DFT results

1. Ag₄SiO₄ (#86): G₀W₀@r²SCAN (with r²SCAN's spin-orbit coupling added) calculated direct QP gap (G₀W₀+SOC) 2.56 eV, calculated minimum direct gap minus fundamental gap from G0W0 with spin-orbit coupling 0.55 eV